Calculated properties

Compound & Space group & System & Theory & Remark & Result \\
\hline
aqueous cleavage of the B-O bond of B(OH)2-OSi(OH)3 (a cluster model of borosilicate glass) by HF with acetic acid & - & 3 extra explicit H2O, [preassociated etchant] = 1 M, associative mechanism & r2SCAN-D4/SMD//B3LYP-D4 & this method missed its lab check & relative Gibbs energy of the pre-reactive complex (25 °C, separated reactants as zero) 5.8 kJ mol⁻¹; Gibbs free energy change at 25 °C from the separated reactants to transition state 1 (B-F bond-forming step) 31.8 kJ mol⁻¹; G_rel of the 1st intermediate (adduct, T = 25 °C, referenced to separated reactants) 14.0 kJ mol⁻¹; free energy of intermediate 2 (an adduct) with respect to the isolated reactants at 25 °C 1.5 kJ mol⁻¹; ΔG‡ of TS3 (step with 2 H transfers) with respect to the separated reactants at 25 °C 10.4 kJ mol⁻¹; ΔG(separated reactants → adduct IM3) at 25 °C 20.3 kJ mol⁻¹ \\
diamond cubic silicon & Fd-3m & substitutional Cd dopant (CdSi), charge 0, spin 1, about C3v symmetry, nucleus: Si with 4 Si at 2.35 to 2.36 Å, 3.71 Å from the atom with the most spin, mean of 3 alike & HSE06 & the ground state is unsure; the isotropic part lacks core polarization & weakest principal silicon-29 hyperfine coupling -3.73 MHz; ²⁹Si principal hyperfine coupling constant (intermediate in magnitude) -3.88 MHz; ²⁹Si HF tensor principal value Aii (largest in magnitude) -9.01 MHz \\
cyclo-CH₂CH₂CH₂CHCH adsorbed on Mo(321) & - & - & detailed balance with unit sticking on r2SCAN+rVV10//rev-vdW-DF2 & the same calculation in rev-vdW-DF2 missed its lab check on binding energies & base-10 logarithm of the desorption rate constant in s⁻¹ at 200 °C -5.6; base-10 logarithm of the desorption rate constant in s⁻¹ at 300 °C -1.6; base-10 logarithm of the desorption rate constant in s⁻¹ at 400 °C 1.2 \\
cubic boron phosphide & - & W substitutional on B (WB), defect density 1e20 cm-3, +1 charge state, 2 unpaired spins, electron-phonon scattering not included & r2SCAN + T-matrix and Boltzmann transport & this method missed its lab check on dopants that give free carriers; leaves out scattering by the defect's spin or reorientation & phonon thermal conductivity at 300 K with mean free paths limited to 20 nm by boundary scattering 24.6 W/mK; phonon thermal conductivity at 300 K with mean free paths limited to 100 nm by boundary scattering 49.9 W/mK; phonon thermal conductivity at 300 K with mean free paths limited to 1000 nm by boundary scattering 73.1 W/mK \\
Cu(100) at a terrace loading of 1.0 Br/nm² & - & etch step *CuBr + *Br → CuBr2(g) (the Cu is an adatom, and takes Br from the terrace), cell area 1.01 nm² & r2SCAN+rVV10 & not checked against measurements & surface reaction energy before product desorption 0.09 eV \\
aqueous cleavage of the Si-Si bond of Si(NH2)3-SiH3 (a cluster model of silicon-rich nitride) by HF & - & 3 extra explicit H2O, [etchant] = 1 M, associative pathway & ωB97M-V/SMD//B3LYP-D4 & this method missed its lab check & Gibbs energy ΔG of the post-reactive complex relative to the reactants at infinite separation (25 °C) -159.9 kJ mol⁻¹ \\
hexagonal La2O3 & P-3m1 & vacancy of O, charge +2, on the O site with 4 La at 2.37 to 2.45 Å, atom: O with 6 La at 2.54 to 3.02 Å, 2.8 Å from the defect & r2SCAN ΔSCF & such values missed their lab check & O 1s core-level shift relative to the same site in the perfect crystal 0.32 eV; O 1s binding energy minus its site-averaged value in the defect-free lattice 0.05 eV; initial-state contribution to the O 1s core-level shift relative to the same site in the perfect crystal 0.33 eV; final-state contribution to the O 1s core-level shift relative to the same site in the perfect crystal -0.01 eV \\
a-SiO₂ (4.1 OH/nm²) & - & reaction O-H* + MoO2Br2 → O-MoOBr2(OH)*, 10 Pa gas pressure, 1.45 nm² cell & transition-state theory on optB88-vdW//r2SCAN+rVV10 & r2SCAN+rVV10 missed its lab check on sticking probabilities; one patch of a glass that a learned potential made; the slab has a lower form; with estimated vibrations & log10 of the forward rate constant from the adsorbed state (s⁻¹) at 250 °C 6.3 \\
aluminum adatom on iridium (111) & - & - & transition-state theory on r2SCAN+rVV10 & this method missed its lab check on barriers & k_hop per path along the easiest direction (T = 25 °C) 1.5e+08 s⁻¹; k_hop per path along the easiest direction (T = 100 °C) 1.2e+09 s⁻¹; k_hop per path along the easiest direction (T = 250 °C) 1.3e+10 s⁻¹; k_hop per path along the easiest direction (T = 400 °C) 4.8e+10 s⁻¹ \\
dissociation of adsorbed NH₃ into adsorbed NH₂ and H on Ru(0001) with 1.9 preadsorbed Cp ligands per nm² & - & A = 1.59 nm² & r2SCAN+rVV10//rev-vdW-DF2 & not checked against measurements & reaction energy at infinite separation of the adsorbed species -0.47 eV \\
Ni(2,4-pentanedionate)2 surface species on (111)-oriented nickel & - & acac: acetylacetonate & rev-vdW-DF2 & - & shortest bond from adsorbate Ni to surface Ni 2.50 Å; shortest interfacial C–Ni bond, adsorbate C to surface Ni 2.01 Å; shortest interfacial O–Ni bond, adsorbate O to surface Ni 1.99 Å; largest C-C bond length inside the adsorbate 1.51 Å; longest Ni-O bond length in the adsorbate 1.92 Å; longest C-O bond length in the adsorbate 1.38 Å \\
amorphous In₂O₃ & - & In atom (bonded to 5 O; to 6 O without the defect; 2.37 Å from the defect) at an O vacancy (charge 0; the missing O was bonded to 4 In; nearest metals In at 1.6 Å, In at 1.8 Å, In at 2.4 Å, In at 2.5 Å and In at 3.7 Å) & r2SCAN & such values missed their lab check, which had only other elements; a learned potential made the glass & ¹¹⁵In NMR quadrupolar coupling parameter C_Q 245 MHz; electric field gradient asymmetry parameter 0.29 \\